HSE06 on r2SCAN geometries run on amorphous InGaZnO4 (a-InGaZnO4), Ga atom (bonded to 4 O; to 5 O without the defect; 3.01 Å from the defect) at an O vacancy holding one H (charge +1; as H on metal; the missing O was bonded to 1 Ga and 3 Zn; nearest metals Zn at 1.8 Å, Zn at 1.9 Å, Zn at 2.6 Å, Ga at 3.0 Å and In at 3.4 Å) (remark: such values missed their lab check; a learned potential made the glass) finished: quadrupole coupling C_Q of ⁷¹Ga = -23.9 MHz